Computed values

Bi2In3Sr2 in C2/m, #12, (110) facet, film thickness 9.5 Å; rVV10 (remark: doubtful: it includes the strain energy of another functional's geometry); specific surface energy: 0.47 J/m2
Y4BSeS2 in Cmmm, #65; DFT-PBEsol; mean atomic volume: 20.7 Å3/atom
Ta2O5 (tantalum pentoxide) in Cmmm, #65, Mn dopant on a Ta site (Mn_Ta), 1 out of 12; DFT-r2SCAN; substitution energy E_sub: 6.69 eV
Y2C3N6 in P-1, Au substituting for Y, 1 in 6; DFT-PBEsol; computed largest eigenvalue gap in the neighborhood of the Fermi level: 1.639 eV; computed energy gap between occupied and unoccupied states: 0.419 eV
MoTa4 in I4/m, #87, (100) facet, film thickness 18.2 Å; DFT-HSE06; computed VBM–CBM gap: 0.00 eV
PbSnSeTe in C2, #5; DFT (LDA) (remark: doubtful: it includes the strain energy of another functional's geometry); ΔE_mix vs. Pmm2 Pb2SeTe and Pmm2 Sn2SeTe: 4.281 meV atom⁻¹
NaBeP in P4/nmm; DFT-PBEsol (remark: doubtful); electron effective mass m*: 0.42 m_e
TiTa2SiC4 in P3m1, #156, Sc dopant on a Ta site (Sc_Ta) (site 1 of 2), 1 out of 8; DFT-HSE06; substitution energy E_sub: -1.04 eV
PdMnSrAs2 in I-4m2, #119; MACE-MPA-0 (machine-learned potential) (remark: doubtful: it relaxed to a cell whose proportions differ from the given one's by over 8%); B0: 54 GPa
TaHf2Se6 in C2/m, #12, free-standing 2D crystal, 1 monolayer; rev-vdW-DF2; E_f: -1.10 eV/atom
CaKAs in P4/nmm, #129; DFT-HSE06; length of lattice vector a: 5.118 Å; c: 7.702 Å; mass density: 2.536 g/cm³; mean distance to the closest neighbouring atom: 3.077 Å; shortest interatomic distance: 2.957 Å
BaAlAsPO8 in P3m1; TASK; DOS within ~0.4 eV of EF: 0.532 states/eV per atom
PtBr2I2 in Cmmm, Te substituting for I, 1 in 10; DFT (LDA); total magnetic moment per cell: 1 Bohr magnetons; maximum site-projected spin moment: 0.345 Bohr magnetons
bcc molybdenum, substitutional Sr atom (Sr_Mo), 6.25% Sr doping; HISS; DOS within ~0.4 eV of EF: 0.477 states/eV per atom
HfCuSi2, (100) film, about 7 Å thick, with Ag for the outermost Cu; DFT-HSE06; computed VBM–CBM gap: 0.00 eV
Zn5ZrMg4 in P4/mmm, #123, (110) facet, film thickness 9.1 Å; DFT-r2SCAN; work function Φ: 3.83 eV
ZrNbRuC in P-6m2, Ti substituting for Nb, 1 in 8; DFT-PBEsol; substitution energy E_sub: -0.42 eV
InGa4NAs4 in Cm; DFT-r2SCAN; length of lattice vector a: 12.87 Å; unit-cell parameter b: 3.915 Å; c: 9.615 Å; mass density: 5.610 g/cm³; mean distance to the closest neighbouring atom: 2.285 Å; angle between the a and c axes of the conventional cell: 120.2 deg
Zr6N5 in C2/m, #12; DFT-r2SCAN; mean atomic volume: 13.2 Å3/atom
ordered Sn0.125Ge0.625Si0.25 in Pm, #6, neutral antisite Si on the Sn sublattice (Si_Sn), 32-atom supercell, referenced to the pure elements; DFT-r2SCAN; defect formation enthalpy ΔHf: -0.35 eV
Ca2Ni2Ge, (100) film, about 9 Å thick (on the ordered crystal's own axes), with Sr for the outermost Ca; vdW-DF-cx; computed VBM–CBM gap: 0.00 eV
Au5Cu4 in I4/mmm, (001) surface, 5.5 Å film; DFT-PBEsol (remark: doubtful); DOS within ~0.2 eV of EF: 0.311 states/eV per atom
ordered VCoSi0.75Ge0.25 in P-43m, #215; DFT-PBEsol; B0: 206 GPa
KAgSe in P4/nmm; SCAN0; computed VBM–CBM gap: 2.29 eV
YSc2RhAl3Si2 in Amm2, neutral Sc vacancy, 36-atom cell; DFT-r2SCAN; average nearest-neighbor outward relaxation at the defect site: -0.016 Å; largest displacement of a host atom: 0.154 Å
Sc2PdSi2, (100) film, about 13 Å thick (on the ordered crystal's own axes), with Zr for the outermost Sc; DFT-PBEsol; work function Φ: 3.81 eV
CuAgYLa in F-43m, #216, (110) facet, film thickness 12.7 Å; LDA (VWN) (remark: doubtful: it includes the strain energy of another functional's geometry); specific surface energy: 1.03 J/m2
Cs3MnO3 in P1, Ba substituting for Cs (5-fold site), 1 in 12; HISS; computed largest eigenvalue gap in the neighborhood of the Fermi level: 2.385 eV; computed energy gap between occupied and unoccupied states: 1.087 eV; total magnetic moment per cell: 1 Bohr magnetons; maximum site-projected spin moment: 3.369 Bohr magnetons
TaTiMg in P4/nmm, #129; PET-MAD-S 1.6 (machine-learned potential) (remark: doubtful: it relaxed to a cell whose proportions differ from the given one's by over 8%); mean atomic volume: 19.2 Å3/atom
Pd3La2MgAs4 in C222, #21; DFT-r2SCAN; DOS within ~0.4 eV of EF: 0.316 states/eV per atom
CuMgBa in P4/nmm, #129, (100) facet, film thickness 10.8 Å; DFT (LDA); computed VBM–CBM gap: 0.00 eV
In6Sn in R-3, Al substituting for Sn, 1 in 5; DFT-r2SCAN (remark: doubtful: it includes the strain energy of another functional's geometry); substitution energy E_sub: 0.30 eV